compound; case; functional; remark; quadrupole coupling C_Q of ¹⁷O [MHz]
amorphous InGaZnO4 of low density (5.53 g/cm³); O atom (bonded to 2 In and 1 Ga at 1.81 to 2.17 Å), defect-free, quenched sample 6; r²SCAN with semicore states; "such values missed their lab check; a learned potential made the glass"; 4.88